Simulation summary

compound & space group & functional & calculated band gap [eV] \\
\hline
Sc4SnTe7 & P-3m1, trigonal & PBE0 & 1.31 \\